DFT results

CrPS3Te (C2/m)
functional: HSE06
net magnetization: 0.50 μ_B/atom

MgCo$_{3}$Al$_{2}$, thin film exposing the (110) face, thickness ~8 Å, In replacing the outermost Al atoms
functional: r2SCAN
net magnetization: 0.68 μ_B/atom

KFeAgF6 (C2)
functional: HSE06
net magnetization: 0.44 μ_B/atom

Mn$_{2}$Hg$_{5}$ (P4/mbm, #127), (100) face, film thickness 9.7 Å
functional: r2SCAN+rVV10
net magnetization: 1.20 μ_B/atom

NiBi$_{2}$F$_{8}$ (C2/m, #12)
functional: LDA+U
remark: not the ground state
net magnetization: 0.18 μ_B/atom

RhCo (I41/amd), (101) surface, 13.0 Å film
functional: HSE06
net magnetization: 1.58 μ_B/atom

Sr$_{2}$CuCrO$_{3}$S (P4/nmm, #129), (100) face, film thickness 9.7 Å
functional: r2SCAN
net magnetization: 0.38 μ_B/atom

SmNbO4 (C2/c), (010) surface, 5.5 Å film
functional: MVS
net magnetization: 0.83 μ_B/atom

IrPt$_{3}$Ni$_{3}$ (R$\bar{3}$, #148)
functional: HSE06
net magnetization: 0.77 μ_B/atom

MnGaGe (I4/mmm, #139), (001) face, film thickness 11.5 Å
functional: r2SCAN
net magnetization: 1.17 μ_B/atom

Fe$_{2}$PdMn$_{2}$Co$_{4}$ (C2/m, #12)
functional: HSE06
net magnetization: 2.36 μ_B/atom

CoRhF$_{6}$ (R$\bar{3}$, #148), (11$\bar{2}$0) face, film thickness 7.4 Å
functional: r2SCAN
net magnetization: 0.50 μ_B/atom

FeB (I4$_{1}$/amd, #141)
functional: OFR2
net magnetization: 0.79 μ_B/atom
experiment: FeB (FeB type, Pnma): saturation moment per atom = 0.56 μB (bulk magnetic measurements)

Co$_{2}$PtNi$_{4}$ (Imm2, #44), (100) face, film thickness 3.8 Å
functional: PBEsol
net magnetization: 1.05 μ_B/atom

Sc$_{2}$VFeO$_{6}$ (P2$_{1}$/c, #14)
functional: WC
net magnetization: 0.56 μ_B/atom

VBiO$_{3}$ (Pnma, #62), (100) face, film thickness 11.2 Å
functional: LDA+U
net magnetization: 0.40 μ_B/atom

Co$_{3}$AgCu$_{3}$ (R3m, #160), (11$\bar{2}$0) face, film thickness 5.1 Å
functional: PBEsol
net magnetization: 0.74 μ_B/atom

CaGdLi$_{2}$Pb$_{2}$ (C2/m, #12)
functional: HSE06
net magnetization: 1.18 μ_B/atom

NbCr$_{2}$Se$_{6}$ (C2/m, #12)
functional: r2SCAN
net magnetization: 0.59 μ_B/atom

Co8In (I4/mmm), (001) surface, 3.6 Å film
functional: PBEsol
net magnetization: 1.54 μ_B/atom

Fe2NiB (Pnma), (100) surface, 7.9 Å film
functional: LDA
net magnetization: 1.11 μ_B/atom

Ag$_{2}$RuBr$_{6}$ (R$\bar{3}$, #148), isolated sheet, 1-layer
functional: rVV10
net magnetization: 0.22 μ_B/atom

Fe6Ga2Al (C2/m), (100) surface, 3.9 Å film
functional: HSE06
remark: doubtful: the cells may differ in a second way, such as a distortion that only some of them made, so their differences needn't come from the stated change
net magnetization: 1.98 μ_B/atom

Fe$_{3}$As (P6$_{3}$/mmc, #194), (10$\bar{1}$0) face, film thickness 8.7 Å
functional: optB86b-vdW
net magnetization: 1.65 μ_B/atom